{"formula": "unsupported r-HfO₂(111) film (R3, 5 cation layers)", "case": "indexed on a 5.1 × 5.1 × 5.1 Å cell, at +1.5% biaxial strain, bare, faces named by its polarization as cut", "xc": "r2SCAN+rVV10", "remark": "not checked against measurements; the film left that phase as it relaxed, and what it became depends on the search", "slab excess energy over the equally strained bulk, divided by the combined area of both faces [J m⁻²]": 1.238, "energy relative to the unstrained bulk monoclinic (P21/c) phase [meV per cation]": 557.1, "difference in vacuum energy level, positively poled face minus negatively poled face [eV]": -2.10}